Q: What does r2SCAN give for trigonal Ni4Si5V (P3m1, no. 156)?
A: The density ρ is 5.442 g cm⁻³, the average nearest-neighbour interatomic distance is 2.303 Å, the cell parameter a is 3.695 Å, the c-axis length is 11.00 Å and the average nearest-neighbor distance at the 8-coordinate Ni site is 2.357 Å.

Q: What does rVV10 give for monoclinic C12H20CoN2O12 (C2/m, no. 12) (at 1 GPa)?
A: The magnetic moment per atom is 0.1 μB per atom.

Task: estimate the r2SCAN result for C8H2F4O4 (C2/m) (at 4.5 GPa) (remark: doubtful).
Answer: electron effective mass m* 2.89 m0

Q: What does LDA give for rhombohedral Ge2Pt2Si (R3m, no. 160)?
A: The density of states N(E) averaged over approximately E_F ± 0.2 eV is 0.412 states/eV per atom.

Task: estimate the PBEsol result for tetragonal Cu2MnZn (P4/mmm, no. 123).
Answer: density of states N(E) averaged over approximately E_F ± 0.4 eV 0.617 states/eV per atom and largest local spin magnetic moment μ_spin 3.183 Bohr magnetons

Task: estimate the LDA result for tetragonal strontium thioaluminate (SrAl2S4) (I422, no. 97) (remark: without LO-TO splitting).
Answer: maximum zone-center phonon frequency (no LO-TO splitting) 518 cm-1

Task: estimate the TM result for monoclinic BCSi2Ti6 (C2/m, no. 12).
Answer: density of states N(E) averaged over approximately E_F ± 0.2 eV 0.649 states/eV per atom

Task: estimate the MACE-MPA-0 (machine-learned potential) result for Ca2ScAgS4 (P2/m) (+1.2% uniaxial strain along [100]).
Answer: ΔE vs. the undeformed cell 0.740 meV/atom and uniaxial stress (tension positive) 0.930 GPa